Calculated properties

At the r2SCAN+rVV10 level, a single Ag adatom on 1.5% biaxially tensile-strained Cu(100) shows a minimum adatom–Cu distance in the ground-state adsorption geometry of 2.57 Å, a had at the global-minimum site (zero at the clean surface's outermost atom) of 1.81 Å, a Bader charge in the most favourable adsorption site of -0.06 e and an absolute Hirshfeld spin moment of the adatom at its most stable site of 0.00 Bohr magnetons.

According to DFT (r2SCAN), an O atom (bonded to 2 In, 1 Ga and 1 Zn; 2.91 Å from the defect) at interstitial H (charge -1; as H on metal; nearest metals Ga at 1.6 Å, Ga at 2.1 Å, Zn at 3.3 Å, In at 3.3 Å and Ga at 3.3 Å) in glassy InGaZnO4 (remark: not checked against measurements; a learned potential made the glass; usually not the lowest form at this charge; without the cell's charged background, about 0.2 eV higher per unit of positive charge; with the core hole its sign may differ) has an initial-state O 1s core-level binding energy shift relative to the O average in the defect-free film of 0.29 eV and an initial-state chemical shift of the O 1s XPS binding energy from the same atom's defect-free value of -0.08 eV.

According to hybrid DFT (HSE06), an O vacancy near the interface of monoclinic HfO2(001) on amorphous SiO2 (4.8 Å into the amorphous SiO2 from interface 1, at a site bonded to 2 Si) (remark: one site in one model; shallow levels aren't counted) has a lowest-formation-energy charge state at the VBM of monoclinic HfO2 of 2 e and a stable charge state at EF = E_CBM of monoclinic HfO2 of 0.00 e.

According to PBEsol ΔSCF on r2SCAN geometries, a substitutional carbon impurity at the nitrogen site (CN) in aluminium nitride (charge -1, atom: Al with 1 C at 1.89 Å and 3 N at 1.91 to 1.92 Å, 1.9 Å from the defect) (remark: such values missed their lab check, which had only other elements) has an Al 2p core-level shift relative to the perfect crystal of -1.23 eV.

According to DFT-PBEsol, the band of the rock of SnH3 bonded to Ge (2 modes per cell) at the reacting site after the step SnH4(g) → SnH3* + H* (at the two atoms of one dimer (bare Ge and bare Ge)) on (001) face of silicon (2×1 structure, rest of the surface covered with H) (slab model with a cell area of 2.4 nm²) (remark: not checked against measurements; the product may have lower forms; rough, from few k-points) has an infrared band strength per cell, summed over the two in-plane axes of 4.3 km/mol.

According to DFT (r2SCAN), P-4m2 Si3Ge with 7.5×10²⁰ Bi atoms/cm³ occupying 6.25% of the Ge positions (non-SOC calculation, ordered alloy host at its undoped r2SCAN lattice constants, periodic neutral impurity array) (remark: the same calculation in HSE06 missed its lab check; the sampled k-points may miss some valleys) has a Fermi level position above the VBM of 0.899 eV, an electron optical effective mass of 0.440 m0 and a Drude plasma frequency of 1.54 eV.

According to r2SCAN+SOC + Boltzmann transport with a constant mean free path, orthorhombic BPd3 (Pnma) (r²SCAN geometry, c < a < b setting) (remark: the same calculation in r2SCAN missed its lab check) has a nH(295 K) from the magnitude of the mean Hall coefficient of 4.79 ×10²² cm⁻³ and a Hall mobility μH at 295 K per nanometer of mean free path of 0.966 cm2/V·s.

According to PBEsol + Landauer transport, the B20 CoSi(001)/N/B20 CoSi(001) junction with 7.8 N atoms/nm² (listed in order from bottom to top, close-packed rows aligned in plane) (remark: the same calculation in r2SCAN missed its lab check on sharp joins of pure metals; an idealized interface; sensitive to the cell, as the crystal has few channels; may not be converged; its magnetic state is unsure; a lower structure may exist) has a spin-up channel area-specific resistance of 86.9 fΩ m² and a RA of the spin-down channel alone of 70.3 fΩ m².

At the HSE06 on r2SCAN geometries level, an O atom (neighbours Zn at 1.97 Å (which has 4 O), Zn at 2.00 Å (5 O), Ga at 2.03 Å (5 O), In at 2.35 Å (4 O); 3.25 Å from the defect) at an O vacancy holding one H (charge 0; as H on metal; the missing O was bonded to 1 In, 1 Ga and 1 Zn; nearest metals Ga at 1.7 Å, In at 1.8 Å, Zn at 2.1 Å, Ga at 3.5 Å and Zn at 3.6 Å) in amorphous 1:4:1 indium-gallium-zinc oxide (remark: a learned potential made the glass; it may ionize in a larger cell; this form is never the stable one in HSE06) shows a s contribution to the local spin moment in the PAW sphere of 0.008 electrons and an atomic p spin population (PAW sphere) of 0.048 electrons.

According to r2SCAN-D4//ωB97X-D3(BJ), the gas-phase ligand exchange WH2Cp2 + AlCl3 → WH2CpCl + AlCpCl2 (remark: not checked against measurements; DFT didn't confirm the whole path) has an enthalpy of the singlet transition state for step 1 of 2 relative to the separated reactants at 298 K of 36.0 kJ/mol.

At the HSE06-D3(BJ)//r2SCAN+rVV10 level, the reaction Ni* + Cl* + Hhfac(g) → Ni(hfac)* + HCl(g) at the added Ni atom (originally bonded to 4 Cl) on NiCl2(10-14) slab with one more NiCl2 unit (in-plane supercell area: 1.44 nm2) (remark: not checked against measurements) shows a ΔE_rxn for the ligand-uptake step of -0.50 eV.

At the r2SCAN+rVV10 level, the reaction HfCp2Me2 → Hf(C5H5)2Me* + Me* (HfCp2Me2 = bis(cyclopentadienyl)dimethylhafnium) on clean W(110) surface (1.13 nm² periodic slab model) (remark: not checked against measurements) shows an E(adsorbed products) − E(separated reactants) of -3.23 eV.

According to DFT (r2SCAN), Au on Hf's site in monoclinic HfO2 (P21/c) (net spin 0 μB at charge -1 and 1 μB at charge -2) (remark: such energies were too low in their lab check) has a vertical luminescence energy for conduction-band electron capture, initial defect charge -1 of 0.67 eV and a vertical absorption energy for exciting an electron from the defect at charge -2 to the conduction band of 3.08 eV.

At the PBE0-D3(BJ)//ωB97X-D3(BJ) level, the gas-phase dissociative electron attachment e⁻ + AuMe3 → AuMe2⁻ + CH3 (remark: not checked against measurements) shows a thermochemical threshold at 0 K of -0.87 eV.

At the RPBE on rescaled rev-vdW-DF2 geometries level, the Rh(110) slab with a single Hf-for-Rh substitution at 4.0 Å depth (remark: the same calculation in rev-vdW-DF2 missed its lab check on pure metals) shows an E_sub (Hf replacing Rh, solid Hf and Rh as references) of -2.59 eV and an energy change on moving the impurity to this site from an equivalent site 5.2 Å below the surface of -0.14 eV.

According to RPBE//rev-vdW-DF2, breakdown of CHCHCC already adsorbed on ruthenium (10-15) into CHCC* and CH* has a transition-state energy relative to the adsorbed reactant of 1.05 eV.